crystal & space group & case & theory & remark & result \\
\hline
tetragonal Mg$_{2}$CdZnSe$_{4}$ & P$\bar{4}$m2, #115 & +2% biaxial strain in the (110) plane, other dimensions held & HSE & - & theoretical E$_{g}$^dir 2.481 eV \\
rhombohedral V$_{2}$CuC & R$\bar{3}$m, #166 & - & PET-OMat-S (machine-learned potential) & without LO-TO splitting & highest Γ-point phonon frequency 715 cm^-1 \\